## wurtzite AlN [P63mc], Hf on Al's site, in its lowest form at each charge
DD-r2SCAN results
remark: the spin is unsure; not checked against measurements
relaxation volume (charge state -1, electron reservoir at the VBM): 11.2 Å3
relaxation volume in charge state -1 with the Fermi level at the conduction band minimum: 4.2 Å3
change in formation energy per unit tensile biaxial strain in the (001) plane for charge state -1 with the Fermi level at the valence band maximum: -410 meV/%
strain derivative of the defect formation energy for uniaxial stress along [100] (tensile strain positive), charge state -1, E_F at the VBM, minimum over defect orientations: -146 meV/%
formation energy change per unit tensile strain under [100] uniaxial stress, highest value over orientations, q = -1, E_F at the valence band maximum: -146 meV/%

## silicon-I, Zn–N complex (ZnSi–NSi), most stable geometry for each charge state
DD-r2SCAN results
relaxation volume ΔV_rel of the 0 charge state: -22.1 Å3
min. slope of formation energy vs. (001) biaxial tensile strain across orientational variants of the defect, charge 0: 131 meV/%
maximum dE_f/dε over defect orientations for biaxial tensile strain in the (001) plane, charge state 0: 194 meV/%
minimum ∂E_form/∂ε over orientations, uniaxial tension along [110] with lateral relaxation, charge state 0: 50 meV/%
dE_f/dε for uniaxial stress ∥ [110] (ε > 0 in tension, q = 0, max. over orientations): 132 meV/%